First-principles data

We ran r²SCAN+rVV10 on tetragonal WSi2(110) deposited on rhombohedral ZnTiO3(0001) (remark: this method failed a lab check: work of separation) and found that its work of separation is 1.02 J/m².
When Sn(100) on CdF2(111) (fluorite structure) is calculated with r²SCAN+rVV10 (remark: this method failed a lab check: a work of adhesion's change between two substrates), the work of separation is 0.44 J/m², the work of adhesion (at most twice the metal's surface energy) is 0.44 J/m² and the contact angle is 105 degrees.
When Ir(111) on ZrSiO4(101) (zircon structure) is calculated with r²SCAN+rVV10 (remark: this method failed a lab check: a work of adhesion's change between two substrates), the work of separation is 1.15 J/m², the work of adhesion (at most twice the metal's surface energy) is 1.15 J/m² and the contact angle is 127 degrees.
When rhombohedral Ni3Se2(10-11) deposited on hexagonal BN(0001) is calculated with r²SCAN+rVV10 (remark: this method failed a lab check: work of separation), the work of separation is 0.36 J/m².
When cubic AlSb(100) deposited on chalcopyrite-type CuPN2(101) is calculated with r²SCAN+rVV10, the work of separation is 2.17 J/m², the shortest distance across is 1.86 Å and the interface dipole is -0.11 eV.
When hexagonal ZnO(10-10) deposited on MoSi2-type OsAl2(001) is calculated with r²SCAN+rVV10, the work of separation is 2.42 J/m², the shortest distance across is 1.82 Å and the interface dipole is 1.22 eV.
When the interface between Be(0001) and LiYF4(112) is calculated with r²SCAN+rVV10 (remark: this method failed a lab check: a work of adhesion's change between two substrates), the work of separation is 0.34 J/m², the work of adhesion (at most twice the metal's surface energy) is 0.34 J/m² and the contact angle is 146 degrees.
We ran r²SCAN+rVV10 on cubic SrS(100) deposited on orthorhombic Ta3I7(001) and found that its work of separation is 0.18 J/m², its shortest distance across is 3.43 Å and its interface dipole is -0.18 eV.
We ran r²SCAN+rVV10 on the interface between CoAl(110) and Ta2C(01−11) and found that its work of separation is 3.57 J/m², its work of adhesion (at most twice the metal's surface energy) is 3.57 J/m², its contact angle is 70 degrees and its spacing is 2.18 Å.
When orthorhombic Cu3Sn(001) deposited on monoclinic AlGa3N4(010) [wurtzite (11-20)] is calculated with r²SCAN+rVV10 (remark: this method failed a lab check: work of separation), the work of separation is 1.09 J/m².
When orthorhombic ZrTe5(010) deposited on hexagonal LaZn5(10-10) is calculated with r²SCAN+rVV10, the work of separation is 1.28 J/m², the shortest distance across is 2.48 Å and the contact potential is 1.36 eV.
We ran r²SCAN+rVV10 on the interface between Nb(110) and BaO-terminated BaZrO3(001) (remark: this method failed a lab check: a work of adhesion's change between two substrates) and found that its work of separation is 1.01 J/m², its work of adhesion (at most twice the metal's surface energy) is 1.01 J/m² and its contact angle is 126 degrees.
We ran r²SCAN+rVV10 on tetragonal NaMgAs(001) deposited on hexagonal BeO(10-10) and found that its work of separation is 0.81 J/m², its shortest distance across is 2.19 Å and its interface dipole is -1.22 eV.
When I-42d CuInS2(101) on I-42d ZnGeP2(101), fit 2 is calculated with r²SCAN+rVV10, the work of separation is 1.19 J/m², the shortest distance across is 2.18 Å and the interface dipole is 0.22 eV.
We ran r²SCAN+rVV10 on grossite CaAl4O7(100) deposited on tetragonal InGaP2(001) [zincblende (100)] and found that its work of separation is 0.83 J/m², its shortest distance across is 2.11 Å and its interface dipole is -1.15 eV.
When cubic C(100) deposited on C-type Ho2O3(110) is calculated with r²SCAN+rVV10, the work of separation is 1.82 J/m², the shortest distance across is 1.41 Å and the interface dipole is 3.02 eV.
When monoclinic PrNbO4(010) deposited on β-Mg2Si(111) is calculated with r²SCAN+rVV10, the work of separation is 0.80 J/m², the shortest distance across is 2.01 Å and the interface dipole is -0.18 eV.
When rutile IrO2(101) deposited on triclinic HfZrO4(110) [baddeleyite (110)] is calculated with r²SCAN+rVV10 (remark: this method failed a lab check: work of separation), the work of separation is 1.61 J/m².
When tetragonal MnIr(110) deposited on tetragonal TiGa3(001) is calculated with r²SCAN+rVV10, the work of separation is 5.21 J/m², the shortest distance across is 2.59 Å and the contact potential is 0.53 eV.
We ran r²SCAN+rVV10 on cation-ordered rock-salt Li3NbO4(110) deposited on orthorhombic BaSiO3(001) and found that its work of separation is 0.88 J/m², its shortest distance across is 1.81 Å and its interface dipole is 0.85 eV.
When B20 PdGa(110) deposited on cubic SrHg(110) is calculated with r²SCAN+rVV10, the work of separation is 1.98 J/m², the shortest distance across is 2.70 Å and the contact potential is 1.62 eV.
When orthorhombic Gd3GaO6(110) deposited on orthorhombic GdAlO3(001) is calculated with r²SCAN+rVV10, the work of separation is 2.52 J/m², the shortest distance across is 1.96 Å and the interface dipole is -1.56 eV.
We ran r²SCAN+rVV10 on the interface between Co(0001) and corundum-type In2O3(11−20) (remark: this method failed a lab check: a work of adhesion's change between two substrates) and found that its work of separation is 2.06 J/m², its work of adhesion (at most twice the metal's surface energy) is 2.06 J/m² and its contact angle is 101 degrees.
We ran r²SCAN+rVV10 on monoclinic Lu2SiO5(11-1) deposited on tetragonal Ba4As2O(101) and found that its work of separation is 1.32 J/m², its shortest distance across is 2.44 Å and its interface dipole is 0.79 eV.